Formula  Space group  Case  Method  Remark  Result
Si(110) surface with its remaining dangling bonds terminated by H  -  reaction GeH4(g) → GeH3* + H* (dissociative adsorption) at two bonded surface atoms (bare Si and bare Si), periodic surface cell, 1.25 nm²  transition-state theory on HSE06-D3(BJ)//r2SCAN+rVV10 with a CCSD(T) cluster correction  r2SCAN+rVV10 missed its lab check on barriers  log₁₀ of the first-order rate constant for reaction from the adsorbed state, in s⁻¹, at 800 °C 9.7
wurtzite-structure GaN containing 25 at.% strontium and 25 at.% zirconium relative to total cations  -  cell and ions relaxed to zero stress, one Ga24Sr12Zr12N48 SQS cell, single ferroelectric domain  DFT (PBEsol)  not checked against measurements  stiffness tensor element c11 174 GPa; stiffness tensor element c12 101 GPa; stiffness tensor element c13 86 GPa; stiffness tensor element c33 144 GPa; stiffness tensor element c44 49 GPa
gaseous WMe5  -  name: pentamethyltungsten  ωB97M-V//ωB97X-D3(BJ)  spin-contaminated  anion relaxation energy (E_relaxed − E_neutral geometry) -0.81 eV
amorphous Ga2O3  -  O atom (bonded to 3 Ga at 1.84 to 2.03 Å) (the lower in coupling of 2 such), quenched sample no. 1, free of defects  r2SCAN with semicore states  such values missed their lab check; a learned potential made the glass  ¹⁷O quadrupolar coupling constant C_Q 4.05 MHz
interstitial C at the coincidence interface of Al3Sc(111) with Ru(0001)  -  one solute atom per 0.87 nm², matched at 3:13 surface cells, rotated by 16.1°, Ru strained by 2.7% and 2.7%  r2SCAN meta-GGA  this method missed its lab check; an idealized interface, with no sites tried inside the Ru; the conductor would break within itself first  free-surface minus interface segregation energy per solute atom (Rice-Wang, negative = embrittling), with the solute on the Ru fracture surface -0.72 eV; ΔW_sep per unit area, solute staying with the Ru slab on separation -0.13 J/m2
the gas-phase reaction BiMe2Br → BiMe2 + Br  -  -  a collision-limit estimate on PBE0-D3(BJ)  not checked against measurements  log10 of an upper bound on the high-pressure rate constant in s⁻¹ at 200 °C -14.8; log10 of an upper bound on the high-pressure rate constant in s⁻¹ at 300 °C -9.4; log10 of an upper bound on the high-pressure rate constant in s⁻¹ at 400 °C -5.6
clean (110) surface of InAs  -  reaction Te (adatom) + As (top layer) → Te (top layer) + As (adatom) (an adatom's exchange into the top layer), periodic surface cell, 1.57 nm²  HSE06-D3(BJ)//r2SCAN+rVV10  not checked against measurements; a lower path may exist  activation energy 1.21 eV; E_a,rev 0.79 eV
amorphous InGaZnO4 of low density (5.24 g/cm³)  -  O atom (bonded to 1 In, 1 Ga and 1 Zn; 3.08 Å from the defect) at an O vacancy holding one H (charge +1; as H on metal; the missing O was bonded to 2 Ga and 1 Zn; nearest metals Ga at 1.8 Å, Ga at 1.9 Å, Zn at 2.6 Å, Zn at 3.0 Å and Zn at 3.2 Å)  r2SCAN meta-GGA  such values missed their lab check; a learned potential made the glass  ¹⁷O quadrupolar coupling constant C_Q 5.35 MHz; electric field gradient asymmetry parameter 0.68
Si(110) surface with its remaining dangling bonds terminated by H  -  reaction GeH3* + H* → GeH2* + H2(g) (elimination from an adsorbed fragment; the group's H leaves with the other site's H) at two bonded surface atoms (Ge-GeH3 and Ge-H), periodic surface cell, 1.25 nm²  HSE06-D3(BJ)//r2SCAN+rVV10 with a ωB97M-V cluster correction  not checked against measurements; may be too high, as the path was followed without spin  activation energy 2.28 eV
surface reaction NH2N_ads → NHN_ads + H_ads on single-crystal Rh(211)  -  -  optB88-vdW//rev-vdW-DF2  not checked against measurements  surface reaction energy ΔE, each adsorbate in its own cell -0.46 eV
clean (2×2)-reconstructed GaN(0001) with gallium adatoms  -  reaction SiH4(g) → SiH3* + H* (dissociative adsorption; SiH3 goes to the Ga adatom and H to the Ga rest atom) at an adatom and the nearest rest atom (bare Ga and bare Ga), periodic surface cell, 1.05 nm²  transition-state theory on RPBE//r2SCAN+rVV10  r2SCAN+rVV10 missed its lab check on barriers; other bonds change too  log10 of the gas-surface reaction rate in s⁻¹ per free site at a reactant gas pressure of 1 Torr and 700 °C 0.6; log10 of the gas-surface reaction rate in s⁻¹ per free site at a reactant gas pressure of 1 Torr and 900 °C 1.1; log10 of the gas-surface reaction rate in s⁻¹ per free site at a reactant gas pressure of 1 Torr and 1100 °C 1.4
MnP-type PdSi  Pnma  -  r2SCAN + SOC + Boltzmann transport  the same calculation in r2SCAN missed its lab check  ρ_a(373 K), phonon-limited 16.0 uOhm cm; b-axis phonon-limited resistivity at 373 K 22.7 uOhm cm; phonon-limited electrical resistivity along c at 373 K 21.2 uOhm cm; direction-averaged phonon-limited resistivity at 373 K 19.5 uOhm cm
gas-phase dissociative ionization e⁻ + SiMe3(acac) → SiMe2(acac) + CH3⁺ + 2 e⁻  -  acac: acetylacetonato  r2SCAN-D4//ωB97X-D3(BJ)  not checked against measurements  E_th (thermochemical, 0 K) 11.68 eV
gas-phase dissociative ionization e⁻ + SiMe2(nBu) → SiMe(nBu) + CH3⁺ + 2 e⁻  -  -  ωB97M-V//ωB97X-D3(BJ)  not checked against measurements  E_th (thermochemical, 0 K) 12.33 eV
amorphous In-Ga-Zn-O (In:Ga:Zn = 1:1:4)  -  O atom (bonded to 1 In, 1 Ga and 1 Zn; 3.33 Å from the defect) at interstitial H (charge +1; as a hydroxyl; nearest metals Ga at 2.5 Å, Zn at 2.5 Å, Zn at 2.6 Å, Zn at 2.7 Å and In at 2.8 Å)  r2SCAN meta-GGA  such values missed their lab check; a learned potential made the glass  ¹⁷O quadrupolar coupling constant C_Q 4.96 MHz; electric field gradient asymmetry parameter 0.30
TiO2 (anatase, 8 f.u.) with Ti partially replaced by 1 Al and 1 V  -  most stable configuration found, fully relaxed cell  r2SCAN+rVV10  this method missed its lab check; these methods wrongly put other TiO2 phases below rutile  energy with the rutile phase taken as zero 31.0 meV per formula unit